Calculated properties

Crystal; Symmetry; Functional; E_form [eV per atom]
trigonal Ti₁₃C₁₂Bi; P3m1; DFT (r2SCAN); -0.91
Ba4CuNiTi2O12; Cm; DFT (r2SCAN); -2.57
triclinic LaMn₂AuTe₂O₁₂; P-1; r²SCAN+U; -1.68
monoclinic Sc₂Hf₃N₆; C2/m; DFT (r2SCAN); -1.95
orthorhombic NiPdCuIn; Pmmm; DFT (r2SCAN); -0.22
NaBiS2; Cmme; r²SCAN+rVV10; -0.90
Sc6Ti3C7; P-31m; DFT (r2SCAN); -0.69
CdZn3(NH2)2F6; Pmn21; hybrid DFT (HSE06); -1.53
rhombohedral Sr₄Ca₃PbS₈; R-3m; r²SCAN+rVV10; -2.25
PbZn2O4; P4122; r²SCAN+U; -1.42
Be2Al6O11; C2/c; DFT (r2SCAN); -3.16
orthorhombic Th₃Te; Pbcm; DFT (r2SCAN); -0.52